First-principles data

According to MS-PBEl, HfNbCrN3 (space group #15) has a near-Fermi-level density of states (DOS, window half-width ≈ 0.4 eV) of 0.369 states/eV per atom, a DOS spin polarization near EF of 24.93 % and a highest spin magnetic moment among all atomic sites of 2.754 μB.
At the DFT-r2SCAN level, TiCu2Al (space group P4/mmm) (P4/mmm order with 33% unlike pairs) shows a near-Fermi-level density of states (DOS, window half-width ≈ 0.4 eV) of 0.518 states/eV per atom, a DOS spin polarization near EF of 13.55 %, a highest spin magnetic moment among all atomic sites of 0.655 μB and a total energy with respect to the Fm-3m-ordered phase of 107.0 meV/atom.